DFT results

Formula & Symmetry & Method & Result \\
\hline
SrSnF6 & Fm-3m & HSE06 & computed lowest direct band-gap energy E$_{dir}$ 8.089 eV \\
monoclinic intermetallic AgCuAl & Cc & PBEsol & mean atomic volume 14.2 A^3/atom \\